Simulation summary

| Compound | System | Theory | Remark | Energy relative to the start at s = 0.33 Å [meV per 5-atom cell] | Energy relative to the start at s = 0.66 Å [meV per 5-atom cell] | Energy relative to the start at s = 0.99 Å [meV per 5-atom cell] | Energy relative to the start at s = 1.33 Å [meV per 5-atom cell] | Energy relative to the start at s = 1.75 Å [meV per 5-atom cell] | Energy relative to the start at s = 2.1 Å [meV per 5-atom cell] |
|---|---|---|---|---|---|---|---|---|---|
| AlInSSe₂ monolayer (α-In₂Se₃ type, Se-Al-S-In-Se bottom to top) | the polar form is the one with its fourfold metal below, uniform polarization reversal at fixed lattice, starting with the fourfold metal below and sixfold above, s is the path length over all atoms | r²SCAN+rVV10 | not checked against measurements | 11.1 | 40.0 | 82.2 | 135.0 | 216.2 | 287.7 |